When BeH(BH<sub>4</sub>) [C2] is calculated with r2SCAN meta-GGA, the ΔH<sub>f</sub> is -0.10 eV per atom.